First-principles data

* Mg-La-Y compound Mg₅LaY₂ (space group I4/mmm): HISS electronic density of states near the Fermi level (within about 0.4 eV) 0.550 states/eV per atom
* Nb₄AlC₃ MAX phase, O-for-C substitution (site 1 of 2), 16.7% O substitution: MVS electronic density of states near the Fermi level (within about 0.4 eV) 0.367 states/eV per atom
* Ta-Mn-Ir compound TaMnIr₂ (space group P4/mmm), Au-for-Ir substitution, 1/16 substitution: r2SCAN+rVV10 electronic density of states near the Fermi level (within about 0.4 eV) 0.563 states/eV per atom, spin polarization around the Fermi energy -29.55 %, total spin moment per cell 27.95 μB, maximum local spin moment 3.686 μB
* Mo2C (space group P-31m), Au substituting for Mo, 16.7% Au: PBEsol electronic density of states near the Fermi level (within about 0.4 eV) 0.528 states/eV per atom
* Y₃AuAl₃Ge₂ (yttrium gold aluminum germanide) (space group P31m), Hf-for-Y substitution, 1/9 substitution: optB88-vdW electronic density of states near the Fermi level (within about 0.4 eV) 0.466 states/eV per atom
* Hf-Fe-Au compound Hf₅Fe₂Au (space group I4/mcm): r2SCAN electronic density of states near the Fermi level (within about 0.4 eV) 0.794 states/eV per atom
* Co₂Ni₂Ge₃Si₅ (space group Cm), Fe-for-Co substitution (next to 4 Ge and 4 Si), 16.7% Fe substitution: HSE12 electronic density of states near the Fermi level (within about 0.4 eV) 0.172 states/eV per atom
* Fe-Al compound Fe₃Al₄ (space group C2/m), neutral Fe vacancy (next to 7 Al and 5 Fe), 42 atoms/cell: PBEsol electronic density of states near the Fermi level (within about 0.4 eV) 0.626 states/eV per atom, spin polarization around the Fermi energy -24.01 %, total spin moment per cell 25.53 μB, maximum local spin moment 1.926 μB